{"compound": "monoclinic Cd3Cl16HgLi8", "space_group": "Pm", "method": "r²SCAN+rVV10", "enthalpy of formation [eV/atom]": -1.73}
{"compound": "Rh/Pd/Au(111) at +2% strain, 400 °C, 100 Pa", "method": "PBE", "ΔE‡(O + H) [eV]": 1.53, "E_act for OH + H [eV]": 1.51}
{"compound": "ZrAsS", "space_group": "P4/nmm", "system": "(100) surface", "method": "r²SCAN+rVV10", "E_surf [J m-2]": 0.87}
{"compound": "ThCr2Si2-type As2BaRu2", "system": "(001) surface plane", "method": "GGA-PBE", "E_surf [J m-2]": 0.58}
{"compound": "orthorhombic LiO3Sb", "space_group": "Fddd", "method": "r²SCAN", "enthalpy of formation [eV/atom]": -1.84}
{"compound": "tetragonal BeO4W", "space_group": "I-4", "method": "r²SCAN, averaged at 300 K", "direction-averaged hole mass [m_0]": 3.28}
{"compound": "orthorhombic AcGe2Ni", "space_group": "Cmcm", "system": "(061) surface plane, no spin", "method": "r²SCAN", "E_surf [J m-2]": 0.84}
{"compound": "hexagonal CuRhSn", "space_group": "P63/mmc", "method": "r²SCAN", "mass per unit volume [g/cm^3]": 10.41, "formation energy with respect to competing phases [meV/atom]": 150, "atomisation energy per atom [eV/atom]": 4.35, "density of states at the Fermi level [per eV per atom]": 0.36}